Compound	Symmetry	Theory	Volume [Å³ per atom]
La2YAl	P4mm	r2SCAN meta-GGA	31.3
C8H5ClIN3	Pna21	r²SCAN+rVV10	12.9